At the r2SCAN with HSE06 band edges level, the Pᵢ defect in ZrHfO₄ (space group P2₁, monoclinic) (ordered alloy, at the chemical-potential limit that minimizes the defect formation energy, μ_P = 0 eV referenced to the element) (remark: a lower state may be missing; not checked against measurements) shows a formation energy with Fermi level at valence band top (charge +3) of -4.29 eV, a formation energy with Fermi level at valence band top (charge +2) of -0.41 eV, a formation energy with Fermi level at valence band top (charge +1) of 2.29 eV, a formation energy with Fermi level at valence band top (charge 0) of 6.48 eV, a formation energy with Fermi level at valence band top (charge -1) of 9.73 eV and a formation energy with Fermi level at valence band top (charge -2) of 14.24 eV.

At the HSE level, the Clᵢ defect in cubic CeO₂ (chemical potentials referenced to the elemental phases) (remark: a lower state may be missing; an unsure finite-size correction; not checked against measurements) shows a formation energy with Fermi level at valence band top (charge +5) of -1.27 eV.

At the r2SCAN with HSE06 band edges level, the Cu_Zr defect in ZrO₂ (space group Pca2₁, orthorhombic) (optimal growth conditions for doping, Cu at -0.47 eV and Zr at -8.99 eV on a chemical-potential scale where the pure elements are 0) (remark: not checked against measurements) shows a formation energy with Fermi level at valence band top (charge -2) of 6.41 eV, a formation energy with Fermi level at valence band top (charge -3) of 10.12 eV and a formation energy with Fermi level in mid gap of 0.91 eV.

At the r2SCAN+rVV10 with HSE06 band edges level, the B_S defect in tungstenite (WS₂) (space group P6₃/mmc, hexagonal) (optimal growth conditions for doping, B at -0.2 eV and S at -1.02 eV on a chemical-potential scale where the pure elements are 0) (remark: not converged with the cell's size; not checked against measurements) shows a formation energy with Fermi level at valence band top (charge 0) of 3.38 eV.